Simulation summary

At the r2SCAN+rVV10 level, tetragonal BrNNp (P4/nmm, tetragonal) shows a calculated full band gap of the gapped spin channel of 3.01 eV.